Simulation summary

Crystal, Theory, Remark, Result
one adsorbed Rh atom at an A-type step (square microfacet) of Rh(111) with an alternating Rh–Ti step edge, r2SCAN+rVV10, this method missed its lab check on barriers; the slab's magnetism may be an artefact; the added element's arrangement is assumed, "activation energy for adatom hopping on the upper terrace 0.213 eV; hopping barrier for interlayer transport down the step, measured from the upper-edge site 0.819 eV; saddle-point energy for hopping down the step relative to the terrace-diffusion saddle point 0.060 eV; downhill exchange barrier at the step, from the upper edge 0.021 eV; step-edge (Ehrlich–Schwoebel) barrier for interlayer exchange, descent saddle minus terrace saddle -0.737 eV"
Ni adatom at a close-packed Mo(110) step, DFT (PBEsol), the same calculation in r2SCAN+rVV10 missed its lab check on barriers, "activation energy for adatom hopping on the upper terrace 0.463 eV; ledge diffusion barrier, hopping at the foot of the step 0.513 eV; hopping barrier for interlayer transport down the step, measured from the upper-edge site 0.861 eV; saddle-point energy for hopping down the step relative to the terrace-diffusion saddle point 0.568 eV; downhill exchange barrier at the step, from the upper edge 0.932 eV; step-edge (Ehrlich–Schwoebel) barrier for interlayer exchange, descent saddle minus terrace saddle 0.639 eV"
a single Co adatom at an A step (with a square microfacet) of Co(0001), RPBE, the same calculation in r2SCAN+rVV10 missed its lab check on barriers, "activation energy for adatom hopping on the upper terrace 0.115 eV; ledge diffusion barrier, hopping at the foot of the step 0.400 eV; hopping barrier for interlayer transport down the step, measured from the upper-edge site 0.665 eV; saddle-point energy for hopping down the step relative to the terrace-diffusion saddle point 0.665 eV; downhill exchange barrier at the step, from the upper edge 0.358 eV; step-edge (Ehrlich–Schwoebel) barrier for interlayer exchange, descent saddle minus terrace saddle 0.359 eV"
one adsorbed Ir atom at an A-type step (square microfacet) of Ir(111) with an alternating Ir–Ni step edge, DFT (PBEsol), "the same calculation in r2SCAN+rVV10 missed its lab check on barriers; the adatom is metastable, as it's lower once it enters or rearranges the surface; the added element's arrangement is assumed", "activation energy for adatom hopping on the upper terrace 0.556 eV; ledge diffusion barrier, hopping at the foot of the step 1.438 eV; hopping barrier for interlayer transport down the step, measured from the upper-edge site 0.878 eV; saddle-point energy for hopping down the step relative to the terrace-diffusion saddle point 0.269 eV; downhill exchange barrier at the step, from the upper edge 0.201 eV; step-edge (Ehrlich–Schwoebel) barrier for interlayer exchange, descent saddle minus terrace saddle -0.409 eV"
one adsorbed Cu atom at an A-type step (square microfacet) of Cu(111) with an alternating Cu–Bi step edge, r2SCAN+rVV10, "this method missed its lab check on barriers; the adatom is metastable, as it's lower once it enters or rearranges the surface; the added element's arrangement is assumed", "activation energy for adatom hopping on the upper terrace 0.081 eV; ledge diffusion barrier, hopping at the foot of the step 0.253 eV; hopping barrier for interlayer transport down the step, measured from the upper-edge site 0.933 eV; saddle-point energy for hopping down the step relative to the terrace-diffusion saddle point 0.852 eV; downhill exchange barrier at the step, from the upper edge 0.453 eV; step-edge (Ehrlich–Schwoebel) barrier for interlayer exchange, descent saddle minus terrace saddle 0.373 eV"
single Mo atom adsorbed at the B step edge (triangular microfacet) of Ru(0001), RPBE, the same calculation in r2SCAN+rVV10 missed its lab check on barriers, "activation energy for adatom hopping on the upper terrace 0.542 eV; ledge diffusion barrier, hopping at the foot of the step 0.689 eV; hopping barrier for interlayer transport down the step, measured from the upper-edge site 0.837 eV; saddle-point energy for hopping down the step relative to the terrace-diffusion saddle point 0.509 eV; downhill exchange barrier at the step, from the upper edge 0.475 eV; step-edge (Ehrlich–Schwoebel) barrier for interlayer exchange, descent saddle minus terrace saddle 0.146 eV"
single Mo atom adsorbed at the B step edge (triangular microfacet) of Pt(111), DFT (PBEsol), "the same calculation in r2SCAN+rVV10 missed its lab check on barriers; the adatom is metastable, as it's lower once it enters or rearranges the surface", "activation energy for adatom hopping on the upper terrace 0.354 eV; ledge diffusion barrier, hopping at the foot of the step 0.702 eV; hopping barrier for interlayer transport down the step, measured from the upper-edge site 0.979 eV; saddle-point energy for hopping down the step relative to the terrace-diffusion saddle point 0.657 eV; downhill exchange barrier at the step, from the upper edge 0.240 eV; step-edge (Ehrlich–Schwoebel) barrier for interlayer exchange, descent saddle minus terrace saddle -0.082 eV"
Ta adatom at a close-packed W(110) step, RPBE, the same calculation in r2SCAN+rVV10 missed its lab check on barriers, "activation energy for adatom hopping on the upper terrace 0.740 eV; ledge diffusion barrier, hopping at the foot of the step 0.752 eV; hopping barrier for interlayer transport down the step, measured from the upper-edge site 1.961 eV; saddle-point energy for hopping down the step relative to the terrace-diffusion saddle point 1.674 eV; downhill exchange barrier at the step, from the upper edge 1.330 eV; step-edge (Ehrlich–Schwoebel) barrier for interlayer exchange, descent saddle minus terrace saddle 1.043 eV"